[r²SCAN+rVV10] Mg2CdO3 [P-3m1]: bulk elastic modulus = 161 GPa
[r²SCAN+rVV10] Y6CN2 [C2/m], (10-1) facet: electron work function = 3.05 eV
[strained cells' stresses (r²SCAN)] ordered AgGa0.5Al0.5Se2 [I-4]: input longitudinal modulus for the AMSET calculation = 81 GPa
[r²SCAN] Ti2IrGa3 [P63/mmc]: average volume per atom = 15.2 Å³/atom
[r²SCAN+rVV10] ordered ZnTe0.8S0.2 [I-4]: net magnetization = 0.00 μ_B/atom
[Boltzmann equation in r²SCAN, with Hf's mass set to 91.2] SrHfP2 [R-3m], temperature: 350, mass of: Hf, mass: 91.2 (remark: without scattering by electrons; metallic, and in good metals electrons carry most of the heat; the lattice part leaves out scattering by electrons, so may be too high): average lattice thermal conductivity at 350 K (BTE, r2SCAN) with the atomic mass of one element changed = 9.04 W m⁻¹ K⁻¹, maximum directional κ_L at 350 K from the r2SCAN phonon Boltzmann transport equation with one element's mass modified = 9.18 W m⁻¹ K⁻¹, r2SCAN BTE phonon thermal conductivity κ_ph in the direction of poorest heat conduction at 350 K, with one element assigned a different mass = 8.76 W m⁻¹ K⁻¹, ratio of κ_ph along the most conductive direction to that along the least conductive at 350 K with one element assigned a different mass (Boltzmann transport, r²SCAN meta-GGA) = 1.05, isotopically pure average lattice thermal conductivity at 350 K (r2SCAN, BTE, one element's mass changed) = 9.12 W m⁻¹ K⁻¹, κ_L along a at 350 K (BTE, r2SCAN, one element's mass modified) = 9.18 W m⁻¹ K⁻¹
[r²SCAN] zinc-blende CdSe [F-43m]: calculated E_g^dir = 1.02 eV [experiment: band gap 1.7 eV (sphalerite, 300 K, direct)]
[DD-r²SCANH with spin-orbit coupling] TaVO5 [P2_12_12_1]: DD-r²SCANH E_g(min. direct) − E_g(fundamental) = 0.07 eV